Calculated properties

crystal & system & theory & remark & min E_seg vs. substitutional solute in bulk RuAl (E_seg < 0: segregation favored) [eV] \\
\hline
Ru-substituting Al at the [001] symmetric tilt Σ5 (310) grain boundary in CsCl-type RuAl & one antisite atom per 0.84 nm² & RPBE & not checked against measurements & -0.98 \\